DFT results

crystal & space group & functional & remark & ΔH$_{f}$ [eV/atom] \\
\hline
In2Al2PSb3 & P4mm & PET-OMAD-S (machine-learned potential) & - & 0.04 \\
PtTaS$_{2}$Se$_{2}$ & Pm & vdW-DF-cx & doubtful: it includes the strain energy of another functional's geometry & -0.63 \\